## LuMnHg₂ (space group P4/mmm), ε_biax = -2% in the (100) plane
MACE-MPA-0 (machine-learned potential) results
ΔE vs. the undeformed cell: 2.916 meV per atom
half-trace of the in-plane stress tensor (compression negative): -0.933 GPa

## GeBi₃SbTe₇ (space group P3m1), ε_biax = +3% in the (0001) plane
HSE06@PBE results
remark: doubtful: the step to a band edge, which was taken from another method's bands, may not hold here
calculated minimum vertical band gap: 0.367 eV

## TiMoRu₂ (space group P4/mmm)
GGA-PBEsol results
remark: without LO-TO splitting
maximum zone-center phonon frequency (no LO-TO splitting): 283 cm^-1

## monoclinic ZrO₂ (space group P2₁/c)
r²SCAN results
ΔE vs. fluorite phase: -55.57 meV per atom